formula, system, method, remark, result
the aqueous cleavage of the Si-N bond of Si(NHSiH3)2(NH2)-NH2 (a cluster model of silicon nitride) by H2PO4⁻, "3 further explicit waters, etchant at 1 mol/L, associative path", LC-ωPBE-D3(BJ)/SMD//B3LYP-D4, this method missed its lab check, "relative Gibbs energy of the pre-reactive complex (25 °C, separated reactants as zero) 13.1 kJ/mol; free energy of the Si–O bond-forming transition state TS1 relative to the isolated reactants at 25 °C 25.5 kJ/mol; Gibbs free energy of the first intermediate (adduct) relative to the separated reactants at 25 °C -35.8 kJ/mol; ΔG of the second intermediate vs. separated reactants (adduct, 25 °C) -29.1 kJ/mol; Gibbs free energy of the second transition state (H transfer) relative to the separated reactants at 25 °C -26.4 kJ/mol; relative free energy ΔG of the adduct INT3 at 25 °C with the separated reactants as reference -34.0 kJ/mol"
"a-SiOₓ (x = 1.75, Si40O70 model)", "reaction Si-O + H2 → Si-H + H-O of one molecule with one Si-O bond, at one 1.65 Å bond picked for a low transition state, with the attacked Si bonded to 3 O and 1 Si, and the leaving O to 2 Si at an angle of 135° to the bond", r2SCAN+rVV10, "barely checked against measurements; the glass is a bond-switching model; probably about 0.2 eV too low, to judge by coupled cluster on molecules", relative TS energy ΔETS (w.r.t. the gas-phase reactant and guest-free glass) 1.90 eV; barrier height from the molecule's lowest-energy configuration adjacent to the bond 2.02 eV
amorphous Ga-Zn-O with Ga:Zn = 1:5, "Zn atom (bonded to 5 O at 2.01 to 2.18 Å), defect-free, quenched sample 4", LAK on r2SCAN geometries, such values missed their lab check; a learned potential made the glass, QCC C_Q for Zn-67 14.8 MHz
SiH3N(CH3)2 on Si-terminated Mo3Si(110) with 7.4 Br atoms per nm² preadsorbed, 1.35 nm² cell, rev-vdW-DF2, -, net adsorbate charge (Bader partitioning of the electron density) 0.06 e; ΔΦ_ads -0.28 eV; harmonic ν_max of the adsorbate 3009 cm⁻¹